First-principles data

HSE06 on r²SCAN geometries gives an O atom (neighbours Ga at 1.89 Å (which has 4 O), In at 2.10 Å (5 O), In at 2.11 Å (4 O); 3.02 Å from the defect) at an O vacancy (charge +1; the missing O was bonded to 1 In and 2 Ga; nearest metals In at 1.8 Å, Ga at 1.8 Å, Ga at 2.8 Å, Ga at 3.2 Å and Zn at 3.6 Å) in a-InGaZnO4 at a low density of 4.75 g/cm³ (remark: not checked against measurements; a learned potential made the glass; this form is never the stable one in HSE06) a ¹⁷O Fermi contact term of -84.0 MHz, a ¹⁷O HFC tensor principal value of least magnitude of -74.0 MHz, a principal ¹⁷O HFCC (middle in magnitude) of -74.0 MHz and a principal ¹⁷O hyperfine coupling constant of largest magnitude of -106 MHz.